formula	space group	case	functional	result
Ta3Ni4	I4/mmm	under biaxial strain of +1.6% in the (110) plane, other dimensions fixed	r2SCAN	density of electronic states g(E) within roughly 0.2 eV on either side of the Fermi level 0.469 states/eV per atom; strain energy 11.44 meV per atom; average of the two in-plane principal stresses (tension taken as positive) 7.995 GPa
BaCa2Pb	Cmcm	-	AM05	softest optical mode frequency at q = 0 (negative if unstable) 46.86 cm⁻¹